## S2Se4Sn3 [C2/m, no. 12], two-dimensional (2D) nanosheet, 1 ML
HSE06@PBE results
theoretical band gap: 1.43 eV

## pyrite-type platinum diantimonide, (001)-oriented surface, 9.8 Å thick
PBE results
work function Φ: 4.64 eV